OH-terminated amorphous HfO₂ (6.7 OH nm⁻²), C atom (bonded to 2 H, N and C; one of 2 alike) of intact adsorbed trimethyl(pyrrolidino)silane, at a coverage of 0.84/nm² by r2SCAN ΔSCF on r2SCAN+rVV10 geometries (remark: its lab check passed, but had no case like this; one small patch, and a learned potential made the glass) → C 1s binding energy (referenced to the vacuum level of the adsorbate-free surface, calibrated to one measured line) 289.91 eV
silanol-terminated SiO₂ (α-cristobalite, (101) face) with 4.9 single ≡Si–OH sites per nm², C atom (in C12H34HfN4; bonded to 2 H, N and C; one of 4 alike) of reacted Hf(NEtMe)4 (turned into C12H34HfN4 (with H2 from the slab, on O)), at a coverage of 0.61/nm² by PBEsol ΔSCF on r2SCAN+rVV10 geometries (remark: its lab check passed, but had no case like this; other products may be lower) → C 1s binding energy (referenced to the vacuum level of the adsorbate-free surface, calibrated to one measured line) 291.81 eV
pristine am-InGaZnO₄ surface, C atom (bonded to O and Co; C-O 1.16 Å, C-Co 1.72 Å) of intact adsorbed dicobalt hexacarbonyl tert-butylacetylene, at a coverage of 0.86/nm² by r2SCAN ΔSCF on r2SCAN+rVV10 geometries (remark: its lab check passed, but had no case like this; one small patch, and a learned potential made the glass; less sure, as electrons probably drifted into a level that the hole pulls down) → C 1s binding energy (referenced to the vacuum level of the adsorbate-free surface, calibrated to one measured line) 293.29 eV
Si(100)-(2×1):Cl with Cl–Si–Si–Cl dimers, C atom (in C2H5; bonded to 3 H and C) of reacted GaEt3 (split into C4H10ClGa (with Cl from the slab, with no bond to the surface) and C2H5 (on Si)), at a coverage of 0.85/nm² by PBEsol ΔSCF on r2SCAN+rVV10 geometries (remark: its lab check passed, but had no case like this; other products may be lower) → C 1s binding energy (referenced to the vacuum level of the adsorbate-free surface, calibrated to one measured line) 289.56 eV
β-Si3N4(0001) with 6.0 NH2 and 6.0 NH per nm², C atom (in C7H14HfN3; bonded to 3 H and N; one of 2 alike) of the adsorbed product of the step N-Hf(C5H5)(NMe2)2* + N2H4 → N-Hf(C5H5)(NMe2)(NHNH2)* + HNMe2 (earlier: HfCp(NMe2)3 binds at N-H and loses NMe2 as HNMe2), coverage 0.67 per nm² by r2SCAN ΔSCF on r2SCAN+rVV10 geometries (remark: its lab check passed, but had no case like this; the product may have lower forms) → C 1s binding energy (referenced to the vacuum level of the adsorbate-free surface, calibrated to one measured line) 289.63 eV
bare RuAl(110) surface, C atom (bonded to O and Ru, and to 2 Ru and Al of the surface; one of 3 alike) of intact adsorbed tricarbonyl(1,3-cyclohexadiene)ruthenium, at a coverage of 1.00/nm² by r2SCAN ΔSCF on r2SCAN+rVV10 geometries (remark: its lab check passed, but had no case like this) → C 1s BE (vs. E_F, one-point calibration to experiment) 285.42 eV
bare α-Al2O3(0001), C atom (bonded to 3 H and N; one of 2 alike) of intact adsorbed SiMe3(NMe2), coverage 0.73 per nm² by PBEsol ΔSCF on r2SCAN+rVV10 geometries (remark: its lab check passed, but had no case like this) → C 1s binding energy (referenced to the vacuum level of the adsorbate-free surface, calibrated to one measured line) 291.00 eV
clean W(110), C atom (in C8H10O2Ru; bonded to O and Ru, and to 2 W of the surface) of the adsorbed product of the step Ru(dmbd)(CO)3 → Ru(dmbd)(CO)2* + CO* (dmbd = 2,3-dimethylbutadiene), at a coverage of 0.88/nm² by PBEsol ΔSCF on r2SCAN+rVV10 geometries (remark: its lab check passed, but had no case like this; the product may have lower forms) → C 1s BE (vs. E_F, one-point calibration to experiment) 285.17 eV
clean Rh(111), C atom (bonded to H, C and N, and to Rh of the surface; one of 2 alike) of intact adsorbed pyrrole, at a coverage of 1.01/nm² by RPBE ΔSCF on r2SCAN+rVV10 geometries (remark: its lab check passed, but had no case like this) → C 1s BE (vs. E_F, one-point calibration to experiment) 285.30 eV
bare Ir(111), C atom (bonded to 3 F and C; C-F 1.34 to 1.35 Å, C-C 1.53 Å) of intact adsorbed hexafluoroacetylacetone (enol), coverage 0.98 per nm² by PBEsol ΔSCF on r2SCAN+rVV10 geometries (remark: its lab check passed, but had no case like this) → C 1s BE (vs. E_F, one-point calibration to experiment) 290.77 eV
gaseous bis(1-dimethylamino-2-methyl-2-propoxo)nickel (Ni(dmamp)2), C atom (bonded to 3 H and N; one of 4 alike), gas phase, single molecule by HSE06 ΔSCF on r2SCAN+rVV10 geometries (remark: its lab check passed, but lacked some of these elements) → binding energy E_b of the carbon 1s level with respect to the vacuum level on a scale anchored to one measured peak 291.08 eV, C 1s core-level shift with respect to C bound to 4 H atoms in gaseous CH₄ 0.24 eV
half-monolayer (2×1) phase of O in triply coordinated sites on Mo(110), C atom (in CO; bonded to O, and to 2 Mo of the surface) of reacted Mo(CO)6 (split into C5MoO5 (on Mo and O) and CO (on Mo)), at a coverage of 0.89/nm² by RPBE ΔSCF on r2SCAN+rVV10 geometries (remark: its lab check passed, but had no case like this; other products may be lower) → C 1s BE (vs. E_F, one-point calibration to experiment) 285.10 eV
O(2×2)/Ru(0001) surface with hcp-site O at 1/4 ML coverage, C atom (bonded to 2 H and 2 C; one of 4 alike) of intact adsorbed HexSH, at a coverage of 0.99/nm² by r2SCAN ΔSCF on r2SCAN+rVV10 geometries (remark: its lab check passed, but had no case like this; the hole is probably overscreened in this small cell) → C 1s BE (vs. E_F, one-point calibration to experiment) 284.82 eV
bare InP(110) surface, C atom (in C2H6Ga; bonded to 3 H and Ga; one of 2 alike) of reacted GaMe3 (split into C2H6Ga (on P) and CH3 (on In)), at a coverage of 0.68/nm² by PBEsol ΔSCF on r2SCAN+rVV10 geometries (remark: its lab check passed, but had no case like this; other products may be lower) → C 1s binding energy (referenced to the vacuum level of the adsorbate-free surface, calibrated to one measured line) 288.87 eV
bare TiN(100) surface, C atom (bonded to 2 N, and to Ti of the surface) of intact adsorbed 1,3-dimethylimidazol-2-ylidene, at a coverage of 0.86/nm² by r2SCAN ΔSCF on r2SCAN+rVV10 geometries (remark: its lab check passed, but had no case like this; the hole is probably overscreened in this small cell) → C 1s BE (vs. E_F, one-point calibration to experiment) 285.80 eV
uncovered (111) face of CoSi₂ with a terminal silicon–cobalt–silicon trilayer, C atom (bonded to 3 H and C) of intact adsorbed acetic acid, at a coverage of 0.91/nm² by RPBE ΔSCF on r2SCAN+rVV10 geometries (remark: its lab check passed, but had no case like this; at best metastable, as a reacted form is lower; the hole is probably overscreened in this small cell; a charge-transfer final state, so the main line may lie higher) → C 1s BE (vs. E_F, one-point calibration to experiment) 286.15 eV
clean C54 TiSi₂(001) surface, C atom (bonded to 3 H and Si; one of 3 alike) of intact adsorbed SiMe3Cl, at a coverage of 0.64/nm² by PBEsol ΔSCF on r2SCAN+rVV10 geometries (remark: its lab check passed, but had no case like this; the thin slab distorts; the surface is metastable, as it has a lower form; at best metastable, as a reacted form is lower; a charge-transfer final state, so the main line may lie higher) → C 1s BE (vs. E_F, one-point calibration to experiment) 285.87 eV
Si₀.₅Ge₀.₅(100)(2×1) surface with one hydrogen atom bonded to each end of every dimer, C atom (in C5H9N2, which has no bond to the surface; bonded to 3 H and N; one of 2 alike) of reacted 1,3-dimethylimidazol-2-ylidene (turned into C5H9N2 (with H from the slab, with no bond to the surface)), at a coverage of 0.82/nm² by PBEsol ΔSCF on r2SCAN+rVV10 geometries (remark: one random arrangement of the alloy; other products may be lower) → C 1s binding energy (referenced to the vacuum level of the adsorbate-free surface, calibrated to one measured line) 290.98 eV
hydroxylated anatase TiO₂ (001) facet with 4.7 singly coordinated OH groups per nm², C atom (in C6H18N3Ti; bonded to 3 H and N; one of 6 alike) of the adsorbed product of the step O-H* + Ti(NMe2)4 → O-Ti(NMe2)3* + HNMe2, at a coverage of 0.78/nm² by r2SCAN ΔSCF on r2SCAN+rVV10 geometries (remark: its lab check passed, but had no case like this; the real surface's full reconstruction is left out; the product may have lower forms) → C 1s binding energy (referenced to the vacuum level of the adsorbate-free surface, calibrated to one measured line) 290.63 eV
clean NiSi(010) slab (Miller indices referred to the Pnma cell with b shortest), C atom (in C3H5O; bonded to O and C, and to Si and Ni of the surface) of reacted EtCOOH (split into C3H5O (on Ni and Si) and OH (on Si)), at a coverage of 0.89/nm² by r2SCAN ΔSCF on r2SCAN+rVV10 geometries (remark: its lab check passed, but had no case like this; the thin slab distorts; the surface is metastable, as it has a lower form; other products may be lower) → C 1s BE (vs. E_F, one-point calibration to experiment) 284.23 eV
gaseous tetraethoxohafnium (Hf(OEt)4), C atom (bonded to 3 H and C; one of 4 alike), gas phase, single molecule by HSE06 ΔSCF on r2SCAN+rVV10 geometries (remark: its lab check passed, but lacked some of these elements) → binding energy E_b of the carbon 1s level with respect to the vacuum level on a scale anchored to one measured peak 290.37 eV, C 1s core-level shift with respect to C bound to 4 H atoms in gaseous CH₄ -0.47 eV